DFT results

At the mBEEF level, AgNi3La2Si4 in P-4m2 shows a D(E) averaged from about 0.4 eV below to about 0.4 eV above EF of 0.496 states/eV per atom.

At the r2SCAN+rVV10 level, Ir substituting for Rh in CaYRh4Ge4 in Cmmm (1 in 12) shows a D(E) averaged from about 0.4 eV below to about 0.4 eV above EF of 0.400 states/eV per atom.

According to r²SCAN, a Sb atom occupying a Sn lattice site (Sb_{Sn}) in SnCu2Au2 in P4/mbm (1 out of 6) has a D(E) averaged from about 0.4 eV below to about 0.4 eV above EF of 0.261 states/eV per atom.

According to HSE, a neutral Sn-site vacancy (V_{Sn}) (site 1 of 3) in SnSi3 in P3m1 (cell size N_atoms = 36) has a D(E) averaged from about 0.4 eV below to about 0.4 eV above EF of 0.176 states/eV per atom.

According to HSE, ZrHf2Sc8 in P-1 has a D(E) averaged from about 0.4 eV below to about 0.4 eV above EF of 1.118 states/eV per atom.

According to r2SCAN+rVV10, Cu6Au5Ni in Cmmm has a D(E) averaged from about 0.4 eV below to about 0.4 eV above EF of 0.312 states/eV per atom.

According to r2SCAN+D3(BJ), neutral Se on the Pt site (Se_{Pt}) (site 1 of 5) in Pt5S4Se3Te3 in P3m1 (cell size N_atoms = 45) (remark: doubtful: the average over energy may be far from the value at the Fermi level itself, and can even change the other way) has a D(E) averaged from about 0.4 eV below to about 0.4 eV above EF of 0.238 states/eV per atom.

At the BEEF-vdW level, an Au atom occupying an In lattice site (Au_{In}) in hexagonal InNi3 (1 out of 6) shows a D(E) averaged from about 0.4 eV below to about 0.4 eV above EF of 1.201 states/eV per atom, a spin polarization near the Fermi level of -27.55 %, a total spin moment per cell of 4.007 μB and a maximum site-projected spin moment of 0.255 μB.

According to r²SCAN, Al substituting for Zn in BaPtZn in P63/mmc (6.25% Al) has a D(E) averaged from about 0.4 eV below to about 0.4 eV above EF of 0.418 states/eV per atom.

According to SCAN+rVV10, a Mo atom occupying a Zr lattice site (Mo_{Zr}) in AlV3Zr2 in R-3m (x_Mo = 25%) has a D(E) averaged from about 0.4 eV below to about 0.4 eV above EF of 1.246 states/eV per atom.

According to r²SCAN, GaV2C MAX phase has a D(E) averaged from about 0.4 eV below to about 0.4 eV above EF of 0.556 states/eV per atom.

According to r2SCAN+SOC, AlLa2Si in Pmc21 has a D(E) averaged from about 0.4 eV below to about 0.4 eV above EF of 0.830 states/eV per atom.

According to GGA-PBEsol, a Fe atom occupying an Ir lattice site (Fe_{Ir}) in SnRhIrHf in I-4m2 (x_Fe = 12.5%) (remark: doubtful: the average over energy may be far from the value at the Fermi level itself, and can even change the other way) has a D(E) averaged from about 0.4 eV below to about 0.4 eV above EF of 0.387 states/eV per atom.

At the r2SCAN+D3(BJ) level, a neutral Pt-site vacancy (V_{Pt}) in AgPt2Mo9 in P2/m (cell size N_atoms = 24) shows a D(E) averaged from about 0.4 eV below to about 0.4 eV above EF of 0.763 states/eV per atom.

At the r²SCAN level, an Al atom occupying a Co lattice site (Al_{Co}) in Co2RhHf3 in P4/mmm (1 out of 8) shows a D(E) averaged from about 0.4 eV below to about 0.4 eV above EF of 0.626 states/eV per atom and a spin polarization near the Fermi level of 25.68 %.

At the r2SCAN+SOC level, a neutral Pt-site vacancy (V_{Pt}) in Cu2PtRh in P4/mmm (cell size N_atoms = 32) shows a D(E) averaged from about 0.4 eV below to about 0.4 eV above EF of 1.237 states/eV per atom.